Calculated properties

InAl5P4Sb2 [P1], Te substituting for P (site 2 of 4), 1 in 12 by PET-MAD-S 1.6 (machine-learned potential) -> substitution energy 0.4 eV
ordered Sn0.25Si0.25Ge0.5 [P-4m2, no. 115], substitutional phosphorus on the germanium site (next to 4 Si), site fraction 1/16 by r2SCAN (remark: doubtful) -> substitution energy 0.3 eV